Calculated properties

- FeNi2Ga (P4/mmm, no. 123): r2SCAN (remark: doubtful) orbital moment of the most magnetic element 0.046 μ_B
- CsRbMgCrH6 (P3m1, no. 156), collinear AFM, moments changing sign from one (10-10) plane to the next: HSE06 (remark: doubtful: it includes the strain energy of another functional's geometry) ΔE vs. ferromagnetic start -2.16 meV per Cr atom
- Ca3AlO4F (I4/mcm, no. 140): SevenNet-l3i5 (machine-learned potential) formation enthalpy -3.12 eV atom⁻¹
- MgLi2TiS4 (I-42m, no. 121): PBEsol elastic Debye temperature θD 299.6 K